(0001) B2 Ni8 Y1 Zr1 surface in P6/mmm, NM calculation
functional: DFT-r2SCAN
surface energy: 2.08 J/m2

Nd1 Rb1 S2 in R3̄m
functional: DFT-r2SCAN
remark: 4f moments left out
net magnetic moment: 0.00 μB/atom

LiBa2Zn in R3m, (0001) surface
functional: RPBE
adsorption energy of H by RPBE: -0.459 eV

Au1 I4 Li1 in P2₁/c
functional: DFT-HSE06
computed least direct gap: 1.33 eV
computed band gap with spin-orbit coupling: 0.90 eV

Ba(ClO₃)₂·H₂O in C2/c
functional: r2SCAN+rVV10
computed band gap: 5.74 eV

Cu1 Er1 Pt2 in P4/mmm
functional: DFT-r2SCAN
density: 15.84 g/cm³
energy above competing phases: -1 meV/atom
states at Fermi level: 0.15 per eV per atom

O48 Ru1 Si15 Zn16 in P1
functional: DFT-r2SCAN
largest atomic moment: 1.03 μB
magnetisation: 0.03 T

CaFe2P2 in I4/mmm
functional: DFT-PBEsol
formation energy: -0.95 eV/atom

(2 0 1) Ir5 Sc3 Si2 surface in P4/mbm
functional: DFT-r2SCAN
work function: 3.90 eV

(1 0 0) C4 Co1 Hg1 N4 Se4 surface in I4̄
functional: the study of adsorption in HSE06+D4 (starting from r2SCAN+rVV10's structures)
adsorption energy of CO by HSE06+D4: -0.13 eV

NiIr7N16 in P1
functional: HSEsol
largest atomic moment: 0.97 μB
magnetisation: 0.00 T

Ba2 K1 O1 in Cmme
functional: r2SCAN+rVV10
shear modulus: 3 GPa
Young's modulus: 9 GPa

ErZnAsO in P4/nmm
functional: DFT-HSE06
remark: 4f levels left out
computed band gap: 1.74 eV

Ba4 In1 O8 Sb1 in Cmmm
functional: the study of doping limits (r2SCAN+rVV10, against HSE06's band edges)
n-type doping limit below the conduction-band bottom: 0.50 eV
p-type doping limit above the valence-band top: 0.68 eV

(1 0 0) Ag26 F27 Mg1 surface in Fm3̄m
functional: DFT-r2SCAN
work function: 4.70 eV

Cd1 Hg1 Mg2 S4 in I4̄2m
functional: r2SCAN+rVV10
shear modulus: 17 GPa
Young's modulus: 47 GPa